## La2NiGaSi2 (Imm2), (100) surface, 4.1 Å film
HSE03 results
density of states N(E) averaged over approximately E_F ± 0.2 eV: 0.631 states/eV per atom

## (10-10)-oriented trigonal Cu4Zn3Al2 surface (P-3m1), 14.3 Å film
r2SCAN+rVV10 results
remark: doubtful: the cells may differ in a second way, such as a distortion that only some of them made, so their differences needn't come from the stated change
density of states N(E) averaged over approximately E_F ± 0.2 eV: 0.291 states/eV per atom

## (010)-oriented monoclinic Sc4AsTe4 surface (C2/m), 6.0 Å film
r²SCAN results
density of states N(E) averaged over approximately E_F ± 0.2 eV: 0.445 states/eV per atom

## ScGeSe (P4/nmm)
GGA-PBEsol results
density of states N(E) averaged over approximately E_F ± 0.2 eV: 0.409 states/eV per atom

## PtTe5 (P2/m)
HISS results
density of states N(E) averaged over approximately E_F ± 0.2 eV: 0.096 states/eV per atom

## Sc2RhZn (Fm-3m), (110) surface, 9.2 Å film
HSE06 results
density of states N(E) averaged over approximately E_F ± 0.2 eV: 0.685 states/eV per atom

## Ag3Ga2, (0001) film, about 11 Å thick
TM results
density of states N(E) averaged over approximately E_F ± 0.2 eV: 0.276 states/eV per atom

## rhombohedral SrMg2Pt (R3m)
HSE06 results
density of states N(E) averaged over approximately E_F ± 0.2 eV: 0.465 states/eV per atom
average Fermi velocity: 7.143 10⁵ m/s